When Li21Fe4O16 (C2) is calculated with r2SCAN+U, the per-atom electron population of the occupied Fe(3d) states is 5.9, the occupied Fe 3d band centre relative to the VBM is -6.26 eV, the per-atom electron population of the occupied O(2p) states is 5.4 and the occupied O 2p band centre relative to the VBM is -4.08 eV.

When CrFe2Ir (I4/mmm) is calculated with r2SCAN, the per-atom electron population of the occupied Cr(3d) states is 5.0, the occupied Cr 3d band centre relative to EF is -2.41 eV, the per-atom electron population of the occupied Fe(3d) states is 6.6, the occupied Fe 3d band centre relative to EF is -3.06 eV, the per-atom electron population of the occupied Ir(5d) states is 8.1 and the occupied Ir 5d band centre relative to EF is -3.20 eV.

We ran r2SCAN on Ba2Pd3PtSb4 (P-4m2) and found that its per-atom electron population of the occupied Ba(5p) states is 6.0, its occupied Ba 5p band centre relative to EF is -13.50 eV, its per-atom electron population of the occupied Pd(4d) states is 9.4, its occupied Pd 4d band centre relative to EF is -3.19 eV, its per-atom electron population of the occupied Pt(5d) states is 9.2 and its occupied Pt 5d band centre relative to EF is -3.17 eV.

When CrTiNbO6 (P42nm) is calculated with r2SCAN+U, the per-atom electron population of the occupied Cr(3d) states is 4.0, the occupied Cr 3d band centre relative to the VBM is -2.14 eV, the per-atom electron population of the occupied Ti(3d) states is 1.8, the occupied Ti 3d band centre relative to the VBM is -4.02 eV, the per-atom electron population of the occupied Nb(4d) states is 2.4 and the occupied Nb 4d band centre relative to the VBM is -4.60 eV.